Computed values

KSiBO₄ [P31c, #159], gap: HSE06, wavelength: 193, thickness: 500 by PBE with spin-orbit coupling, by independent particles and with the shift to HSE06's gap => ε_∞ (IPA+SOC) 2.58
HgU₂O₇ (mercury uranium oxide) [C2/m, #12], gap: HSE06, wavelength: 589, thickness: 500 by PBE with spin-orbit coupling, by independent particles and with the shift to HSE06's gap => ε_∞ (IPA+SOC) 7.13
anti-CdCl2-type cesium oxide [R3̄m, #166], gap: HSE06, wavelength: 589, thickness: 500 by PBE with spin-orbit coupling, by independent particles and with the shift to HSE06's gap => ε_∞ (IPA+SOC) 4.24